When a sheet of MoO2 (molybdenum(IV) oxide) is calculated with PBEsol, the average in-plane Young's modulus of the sheet is 216.4 N/m. We ran r2SCAN on a sheet of Cs2Se (caesium selenide) and found that its average in-plane Young's modulus of the sheet is 7.97 N/m. When a sheet of In4SSe2Te3 is calculated with PET-OMAD-S (machine-learned potential), the average in-plane Young's modulus of the sheet is 36.91 N/m. When a sheet of HfS2 (hafnium disulphide) is calculated with PBE, the average in-plane Young's modulus of the sheet is 77.44 N/m. When a sheet of WS2 (tungsten disulphide) is calculated with RPBE, the average in-plane Young's modulus of the sheet is 133.6 N/m. When a sheet of Bi2S3 (bismuth trisulfide) is calculated with r2SCAN, the average in-plane Young's modulus of the sheet is 34.06 N/m. When a sheet of Bi2SSeTe is calculated with PBEsol, the average in-plane Young's modulus of the sheet is 55.83 N/m. When a sheet of Sb2Se3 (antimony(III) selenide) is calculated with PBEsol, the average in-plane Young's modulus of the sheet is 68.14 N/m. We ran PET-OMat-S (machine-learned potential) on a sheet of NbSSe and found that its average in-plane Young's modulus of the sheet is 61.12 N/m. When a sheet of MoS2 (molybdenum(IV) sulfide) is calculated with Stillinger-Weber (force field), the average in-plane Young's modulus of the sheet is 97.67 N/m. We ran PBEsol on a sheet of InS (indium(II) sulfide) and found that its average in-plane Young's modulus of the sheet is 56.97 N/m. We ran PBEsol on a sheet of WTe2 (tungsten telluride) and found that its average in-plane Young's modulus of the sheet is 95.68 N/m.